Simulation summary

PBEsol predicts that rhombohedral Zr3TaC2N2 [R-3m] has a lowest optical phonon at the zone centre (negative if imaginary) of 116.0 cm⁻¹.

HSE06 predicts that monoclinic InAlTe3 [Cc] has a lowest optical phonon at the zone centre (negative if imaginary) of 37.19 cm⁻¹.

r2SCAN predicts that rhombohedral Hf2CrMn3 [R-3m] (remark: doubtful) has a lowest optical phonon at the zone centre (negative if imaginary) of 138.9 cm⁻¹.

PBEsol gives tetragonal Co2CuSi2 [P4/mbm] a lowest optical phonon at the zone centre (negative if imaginary) of 42.93 cm⁻¹, a resistivity from phonons at 300 K (in the basal plane) of 12.99 μΩ cm, a resistivity from phonons at 300 K (along c) of 14.72 μΩ cm, an electron-phonon coupling constant λ of 0.140 and an electrons' mean free path at 300 K of 14.81 nm.

PBEsol predicts that Cu2Sb-type MnAlGe has a lowest optical phonon at the zone centre (negative if imaginary) of 125.3 cm⁻¹.

r2SCAN gives orthorhombic Hf2TiCoV4Ge4 [Amm2] (pressure: 15 GPa) a lowest optical phonon at the zone centre (negative if imaginary) of -41.18 cm⁻¹.

HISS predicts that cubic HfMo [Fd-3m] has a lowest optical phonon at the zone centre (negative if imaginary) of 112.0 cm⁻¹.

r2SCAN gives orthorhombic tridymite (SiO2) [C2221] (pressure: 3 GPa) a lowest optical phonon at the zone centre (negative if imaginary) of 57.59 cm⁻¹.

HSE06 predicts that orthorhombic La4NiGa3 [Pmm2] has a lowest optical phonon at the zone centre (negative if imaginary) of -42.75 cm⁻¹.

PET-OMat-S (machine-learned potential) predicts that monoclinic Ta2CrMn2Co [C2/m] has a lowest optical phonon at the zone centre (negative if imaginary) of 120.4 cm⁻¹.

r2SCAN gives MgCdS2 [P3m1] (-2% uniaxial strain along [1-100]) a lowest optical phonon at the zone centre (negative if imaginary) of 62.35 cm⁻¹.

HISS predicts that tetragonal MgCd2HgTe4 [P-42m] (pressure: 1 GPa) has a lowest optical phonon at the zone centre (negative if imaginary) of 28.97 cm⁻¹.

r²SCAN+rVV10 gives rhombohedral GeSbTe3 [R3m] (uniaxial [1-100] strain of -2.4%, laterally clamped) a lowest optical phonon at the zone centre (negative if imaginary) of 42.28 cm⁻¹.

PBEsol predicts that orthorhombic Sc2NiAl [Pmm2] has a lowest optical phonon at the zone centre (negative if imaginary) of 87.06 cm⁻¹.

PBEsol gives cubic La3CAs [Pm-3m] a lowest optical phonon at the zone centre (negative if imaginary) of 68.05 cm⁻¹.

r2SCAN gives cubic AgPtAs [F-43m] a lowest optical phonon at the zone centre (negative if imaginary) of 121.9 cm⁻¹.

PET-MAD-S 1.6 (machine-learned potential) gives orthorhombic SrNaN [Cmcm] a lowest optical phonon at the zone centre (negative if imaginary) of -117.5 cm⁻¹.

HSE06 predicts that AuSnSb [P3m1] has a lowest optical phonon at the zone centre (negative if imaginary) of 84.40 cm⁻¹.

PET-OMAD-S+D3(BJ) (machine-learned potential) gives monoclinic ordered Ba0.75Sr0.25C2 [C2] (shear strain of +3.6% between the [100] and [010] directions) a lowest optical phonon at the zone centre (negative if imaginary) of 45.90 cm⁻¹.

PET-OMat-S (machine-learned potential) predicts that β-ZrSi [Cmcm] (-1.2% uniaxial deformation along [010]) has a lowest optical phonon at the zone centre (negative if imaginary) of 151.9 cm⁻¹.

SevenNet-0 (machine-learned potential) predicts that orthorhombic Ca2Pd4SiGeSb2 [Amm2] (using the Ca2Pd4SiGeAs2 cell parameters) has a lowest optical phonon at the zone centre (negative if imaginary) of -45.23 cm⁻¹.

r2SCAN gives tetragonal FeCu4S4 [I-42m] (+2% uniaxial deformation along [001]) a lowest optical phonon at the zone centre (negative if imaginary) of 85.27 cm⁻¹.

PBEsol gives B19 MoRh (shear strain of +3% between the [100] and [001] directions) a lowest optical phonon at the zone centre (negative if imaginary) of 102.7 cm⁻¹.

LDA predicts that HgZnS2 [Pmn21] has a lowest optical phonon at the zone centre (negative if imaginary) of 24.46 cm⁻¹.

HSE06 predicts that orthorhombic PtRh2Cd [Cmmm] (using the PtRh2Zn cell parameters) has a lowest optical phonon at the zone centre (negative if imaginary) of 80.77 cm⁻¹.

r2SCAN gives tetragonal Al2CO [P-4m2] (+2% (001) biaxial strain) a lowest optical phonon at the zone centre (negative if imaginary) of 315.7 cm⁻¹, a mean lattice thermal conductivity at 300 K of 46.57 W/(m K), a lattice thermal conductivity across the c axis at 300 K of 53.68 W/(m K), a lattice thermal conductivity along the c axis at 300 K of 32.35 W/(m K) and a mean lattice thermal conductivity at 300 K with a single isotope of each element of 46.66 W/(m K).

PBEsol gives tetragonal MgSnN2 [I-42d] a lowest optical phonon at the zone centre (negative if imaginary) of 161.7 cm⁻¹.

PBEsol predicts that InGa2Al2As5 [R3m] has a lowest optical phonon at the zone centre (negative if imaginary) of 37.14 cm⁻¹, a mean lattice thermal conductivity at 300 K of 17.38 W/(m K), a lattice thermal conductivity across the c axis at 300 K of 20.95 W/(m K) and a mean lattice thermal conductivity at 300 K with a single isotope of each element of 17.49 W/(m K).

LDA gives rhombohedral AuAgCl6 [R-3] (-0.5% (0001) biaxial strain) a lowest optical phonon at the zone centre (negative if imaginary) of 52.36 cm⁻¹.

PET-OMat-S (machine-learned potential) gives ZrCoNiZn [F-43m] a lowest optical phonon at the zone centre (negative if imaginary) of 155.3 cm⁻¹.

r2SCAN gives orthorhombic TaNb2W2Mo [Cmmm] a lowest optical phonon at the zone centre (negative if imaginary) of 61.54 cm⁻¹.

r²SCAN+rVV10 gives Mo2S2SeTe [P3m1] a lowest optical phonon at the zone centre (negative if imaginary) of 24.36 cm⁻¹.